DFT results

We ran HLE16 on PbNi2Br6 (P-31m) and found that its hole eff. mass (directional harmonic avg.) is 2.625 m_0 and its maximum spin magnetic moment on a single atom is 1.279 Bohr magnetons.